rev-vdW-DF2 predicts that AlH3F/W(110) has a shortest bond from adsorbate Al to surface W of 2.71 Å, a shortest bond from adsorbate H to surface W of 1.81 Å, a Al-F bond length within the adsorbate of 1.66 Å and a longest Al-H bond length within the adsorbate of 1.85 Å.